First-principles data

Q: What does transition-state theory on optB88-vdW//r²SCAN+rVV10 give for the reaction N-H* + Hf(OiPr)4 → N-Hf(OiPr)3* + iPrOH (Hf(OiPr)4 = tetraisopropoxohafnium) on AlN(0001), with NH2 on three in four of the top Al atoms and NH3 on the rest (1.00 nm² cell, gas at 10 Pa) (remark: r2SCAN+rVV10 missed its lab check on sticking probabilities; a lower path may exist; crowded by its periodic images; the polar slab has an unscreened field)?
A: The Arrhenius activation energy of the reaction from the adsorbed state at 250 °C is 0.92 eV, the log10 of the rate constant from the adsorbed state in s⁻¹ at 250 °C is 2.4, the log10 of the back-reaction rate constant in s⁻¹ at 250 °C is 0.7 and the log10 of the reaction probability at 250 °C is -3.7.

Task: estimate the LAK + Landauer transport result for the Σ19 (331)[1-10] symmetric tilt grain boundary in fcc Ag (remark: the same calculation in r2SCAN missed its lab check).
Answer: resistance-area product 0.226 fΩ m², ⟨R⟩, average electron reflection probability 16.8 % and Landauer–Büttiker conductance per unit area 0.7449 ×10¹⁵ S/m²

Task: estimate the one-shot HSE06 on r²SCAN+rVV10 orbitals and geometries result for a freestanding (210)-oriented antipolar Pbca HfO2 thin film with a thickness of 7 cation layers (hkl relative to a 10.0 Å × 5.2 Å × 5.0 Å cell, unpassivated) (remark: this method missed its lab check; the k-mesh can miss a band edge).
Answer: ionization energy (IE) from the bulk VBM to the higher of the two faces' vacuum levels 7.26 eV and bulk-referenced IP of the surface with the lower vacuum energy 7.15 eV

Q: What does r²SCAN+rVV10 give for a Si atom (bonded to 2 Cl, and to 2 Ni of the surface) of intact adsorbed SiH2Cl2 on clean NiAl(110) (surface concentration Γ = 1.08 nm⁻²) (remark: partly dissociated, with a bond stretched by over 18%)?
A: The length of the Si–Cl bond is 2.08 Å, the bond length between adsorbate Si and surface Ni is 2.25 Å and the z − z(top heavy atom of the adsorbate-free surface) is 1.8 Å.

Q: What does HSE06 give for interstitial-type H defect near the interface of a monoclinic HfO2(001) layer on non-crystalline SiO2 (0.9 Å inside a-SiO2 from interface 1, coordinated by 1 O (q = +1) or 1 Si (q = -1)) (remark: one site in one model; this method missed its lab check)?
A: The trap level Et(+1/-1) above EV of monoclinic HfO2 is 4.34 eV, the E_CBM(monoclinic HfO2) − ε(+1/-1) is 1.34 eV, the +1/-1 CTL referenced to the VBM of amorphous SiO2 is 4.88 eV and the conduction band minimum of amorphous SiO2 minus the (+1/-1) charge transition level is 2.59 eV.

Task: estimate the r²SCAN-D4//ωB97X-D3(BJ) result for the gas-phase DEA channel In(CF3)2 + e⁻ → In(CF3)⁻ + CF3 (remark: not checked against measurements).
Answer: thermochemical threshold at 0 K 0.00 eV

Task: estimate the r²SCAN+rVV10 + SOC result for an adatom of Cl on free-standing monolayer h-BN (remark: such values missed their lab check).
Answer: E(+/0) - E_VBM -0.89 eV, ε(+1/0) − E_vac -6.93 eV, E(0/-) - E_VBM 1.74 eV and ε(0/-1) − E_vac -4.30 eV

Task: estimate the r²SCAN-D4/SMD//B3LYP-D4 with no outer waters and a literature proton hydration energy result for the aqueous half-reaction [RuF6]²⁻ + e⁻ ⇌ [RuF6]³⁻ (remark: the same calculation in ωB97M-V/SMD missed its lab check; the method's mean absolute error on like measurements is 0.26 V).
Answer: standard reduction potential E° versus the standard hydrogen electrode -1.07 V

Task: estimate the rev-vdW-DF2 result for the reaction Si3H8* → SiH3SiH2* + SiH3* on Si-terminated hexagonal MoSi2(10-11) (remark: a lower path, on which other bonds change too, may exist; further bonds break past the saddle).
Answer: TS bond distance of the cleaving Si–Si bond 2.60 Å, ν_imag of the transition state (magnitude, slab frozen) 116 cm-1, net adsorbate charge at the transition state from Bader analysis -0.11 e and E_ZPE(TS) − E_ZPE(IS) -0.06 eV

Task: estimate the PBE0-D3(BJ)//ωB97X-D3(BJ) result for the gas-phase dissociation ZnCp → Zn + Cp (remark: not checked against measurements).
Answer: BDE(0 K) 0.71 eV

Task: estimate the r2SCAN result for an In atom (bonded to 5 O and 1 H; to 6 O without the defect; 1.96 Å from the defect) at an O vacancy holding one H (charge +1; as H on metal; the missing O was bonded to 3 In and 1 Ga; nearest metals In at 2.2 Å, In at 2.3 Å, Zn at 2.8 Å, In at 2.8 Å and Ga at 3.3 Å) in amorphous In-Ga-Zn-O (In:Ga:Zn = 4:1:1) (remark: such values missed their lab check, which had only other elements; a learned potential made the glass).
Answer: ¹¹⁵In NMR quadrupolar coupling parameter C_Q 108 MHz and asymmetry parameter η of the electric field gradient tensor 0.16

Task: estimate the transition-state theory on optB88-vdW//r²SCAN+rVV10 result for the reaction HfCl4 → HfCl3* + Cl* at a full inhibitor layer of butylphosphonic acid (bound by BuPO3H2 → PC4H10O3* + ½ H2; 5.9 per nm²), less one molecule per cell, on clean molybdenum (110) surface (10 Pa gas pressure, 1.54 nm² cell) (remark: not checked against measurements; a lower path may exist; an unconfirmed saddle; the product can fall back, so it assumes a further step that takes 1 s; the reference layer relaxed to a lower form; the top may be a constrained point on the way into the layer; with estimated vibrations).
Answer: base-10 logarithm of the per-site net rate in s⁻¹ at 150 °C, assuming no competing reactions -28.6, base-10 logarithm of the per-site net rate in s⁻¹ at 250 °C, assuming no competing reactions -25.7 and base-10 logarithm of the per-site net rate in s⁻¹ at 350 °C, assuming no competing reactions -23.7